First-principles data

InGa2Al3P6 (Cm), +1.6% uniaxial strain along [001] by PBEsol+D3 → hole mass (harmonic mean over directions) 0.279 m_e